Computed values

crystal & space group & system & method & remark & result & experimental value \\
\hline
intermetallic AuAg$_{12}$Sn$_6$ & R-3, no. 148 & - & r2SCAN meta-GGA & - & density of states within about 0.4 eV of the Fermi energy 0.293 states/eV per atom & - \\
alpha-iron(II) molybdate & C2/m, no. 12 & - & OFR2 & doubtful: it includes the strain energy of another functional's geometry & formation energy per atom -1.77 eV per atom & formation enthalpy -1060.2 kJ/mol (monoclinic, 298 K) \\
intermetallic Hf$_4$RhIn & P4/mmm, no. 123 & - & PET-OMat-S (machine-learned potential) & - & elastic modulus C$_{44}$ 72.51 GPa; VRH Poisson's ratio 0.310; polycrystalline longitudinal sound velocity 3.804 km s⁻¹; shear sound speed (polycrystalline) 1.996 km s⁻¹; elastic-constant Debye temperature T$_D$ 242.2 K & - \\
intermetallic MnFe$_6$Co & I4/mmm, no. 139 & - & GAM & - & density of states within about 0.4 eV of the Fermi energy 0.867 states/eV per atom; spin polarisation of the electronic states near the Fermi level -41.47 %; largest atomic spin magnetic moment 2.887 μ_B & - \\
As2 In2 O1 Rb2 (010) surface & C2/m, no. 12 & 8.6 Å film & HSE06 hybrid DFT & - & calculated band gap E$_g$ 1.42 eV & - \\
NbWMo14 & P4/mmm & neutral Mo vacancy (site 5 of 5), 32-atom cell & r2SCAN meta-GGA & - & average outward breathing displacement of the defect's nearest neighbours -0.019 angstrom; maximum atomic displacement in the host lattice 0.066 angstrom & - \\
magnesium manganese chloride (MgMn$_2$Cl$_6$) & C2/m, no. 12 & neutral Cu at an interstitial site, 36-atom cell & r2SCAN meta-GGA & not the ground state & net μ$_{spin}$ per cell 39 μ_B; largest atomic spin magnetic moment 4.533 μ_B & - \\
Al5 As5 Ga1 Sb1 & P3m1, no. 156 & P dopant on a Sb site, 1 in 4 & r2SCAN+rVV10 & - & calculated widest DOS gap near the Fermi level E$_F$ 0.970 eV; calculated electronic gap between occupied and empty levels 0.970 eV & - \\
HfV$_2$O$_7$ (hafnium pyrovanadate) & Pa-3, no. 205 & Zr dopant on a vanadium site, 1 in 8 & HSE06 hybrid DFT & - & calculated widest DOS gap near the Fermi level E$_F$ 3.273 eV; calculated electronic gap between occupied and empty levels 0.620 eV; net μ$_{spin}$ per cell 1 μ_B; largest atomic spin magnetic moment 0.297 μ_B & - \\
ferroelectric LN & R3c, no. 161 & Cr dopant on a Nb site, 1 in 8 & r2SCAN meta-GGA & - & net μ$_{spin}$ per cell 1 μ_B; largest atomic spin magnetic moment 1.018 μ_B & - \\
Hf4VC5 & R-3m & neutral C vacancy (site 2 of 3), 30-atom cell, from the pure elements & r2SCAN meta-GGA & - & ΔE$_f$ -0.11 eV & - \\
zirconium molybdenum silicide (Zr$_2$MoSi$_2$) & P4/mbm, no. 127 & neutral Mo vacancy, 30-atom cell, from the pure elements & HSE06 hybrid DFT & doubtful: it includes the strain energy of another functional's geometry & ΔE$_f$ 2.68 eV & - \\
cesium sodium iron chloride double perovskite (110) surface & - & 7.3 Å film & r2SCAN+rVV10 & doubtful: it includes the strain energy of another functional's geometry & surface energy σ 0.31 J/m² & - \\
O6 Sb1 Sr3 & R-3, no. 148 & Y dopant on a Sr site (site 1 of 2), 1 in 12 & r2SCAN meta-GGA & - & a 5.984 angstrom; c-axis lattice parameter 14.50 angstrom; ⟨d⟩ from the doped site to its 6 NNs 2.224 angstrom; relative change in mean atomic volume -2.954 % & - \\
intermetallic V$_{10}$Mo (001) surface & C2/m, no. 12 & 16.8 Å film & r2SCAN meta-GGA & - & density of states within about 0.2 eV of the Fermi energy 1.450 states/eV per atom & - \\
strontium cadmium oxide (Sr$_2$CdO$_3$) & P-3m1, no. 164 & (10-10) slab, 15.4 Å film & HSE06 hybrid DFT & doubtful: the cells may differ in a second way, such as a distortion that only some of them made, so their differences needn't come from the stated change & ionization potential (IP) 4.24 eV & - \\